Task: estimate the PBEsol result for Fe_Ti^× in TiNbFe4 in No. 216 (24-atom cell, chemical potentials of the pure elements) (remark: doubtful).
Answer: defect formation energy 1.0 eV

Task: estimate the SevenNet-0+D3(BJ) (machine-learned potential) result for O_i^× in Ba3Ti2PbO9 in No. 38 (30-atom cell, chemical potentials of the pure elements).
Answer: defect formation energy 2.5 eV

Task: estimate the PBEsol+D3(BJ) result for Ge_i^× in Sr3GeO in No. 74 (30-atom cell, chemical potentials of the pure elements) (remark: doubtful: it includes the strain energy of another functional's geometry).
Answer: defect formation energy 0.9 eV

Q: What does r2SCAN+D3(BJ) give for V_Hf^× in HfSnS4 in No. 12 (36-atom cell, chemical potentials of the pure elements)?
A: The defect formation energy is 7.8 eV.

Q: What does r2SCAN+D3(BJ) give for Zr_Hf^× (site 2 of 2) in Hf3Zr2S8Te2 in No. 164 (45-atom cell, chemical potentials of the pure elements)?
A: The defect formation energy is 0.0 eV.

Q: What does r2SCAN+rVV10 give for V_B^× in TaRu3B in No. 221 (35-atom cell, chemical potentials of the pure elements)?
A: The defect formation energy is -0.1 eV.

Task: estimate the r2SCAN+D3(BJ)-ATM result for V_S^× (next to 1 Ti and 2 Zr) in a sheet of ordered Zr0.75Ti0.25S2 (36-atom cell, chemical potentials of the pure elements) (remark: doubtful: it includes the strain energy of another functional's geometry).
Answer: defect formation energy 2.5 eV

Q: What does mBEEF give for V_Al^× (5-fold site) in SrMgAgAl2 in No. 44 (25-atom cell, chemical potentials of the pure elements) (remark: doubtful: it includes the strain energy of another functional's geometry)?
A: The defect formation energy is 1.1 eV.

Task: estimate the HSE06 result for a neutral Zn vacancy (site 6 of 7) in CaPdZn11 in P-1 (26-atom cell, from the pure elements) (remark: doubtful: it includes the strain energy of another functional's geometry).
Answer: defect formation energy 0.8 eV

Task: estimate the vdW-DF-C09 result for In_As^× in In2AsBi in No. 115 (32-atom cell, chemical potentials of the pure elements) (remark: doubtful: it includes the strain energy of another functional's geometry).
Answer: defect formation energy 1.2 eV

Task: estimate the HSE06 result for a neutral Si vacancy (site 9 of 9) in Ge3Si13 in Pmm2 (32-atom cell, Ge-rich) (remark: doubtful: it includes the strain energy of another functional's geometry).
Answer: defect formation energy 3.7 eV

Task: estimate the SevenNet-l3i5 (machine-learned potential) result for V_Te^× (site 5 of 8) in Sn2BiSb3Te8 in No. 8 (42-atom cell, chemical potentials of the pure elements) (remark: doubtful: it includes the strain energy of another functional's geometry).
Answer: defect formation energy 1.1 eV

Q: What does r2SCAN give for C_Cl^× in RbNiC2N2Cl in No. 139 (28-atom cell, chemical potentials of the pure elements)?
A: The defect formation energy is 8.2 eV.

Q: What does AM05 give for V_Ca^× (site 2 of 2) in Ca2YAgSe4 in No. 10 (32-atom cell, chemical potentials of the pure elements) (remark: doubtful: it includes the strain energy of another functional's geometry)?
A: The defect formation energy is 4.8 eV.

Q: What does HSE06 give for a neutral Y vacancy in NaYTl2Cl6 in R-3 (40-atom cell, from the pure elements)?
A: The defect formation energy is 10.8 eV.

Task: estimate the HSE06 result for V_Ba^× (site 1 of 2) in 4H hexagonal perovskite BaCrO3 (40-atom cell, chemical potentials of the pure elements) (remark: not the ground state; doubtful: it includes the strain energy of another functional's geometry).
Answer: defect formation energy 8.7 eV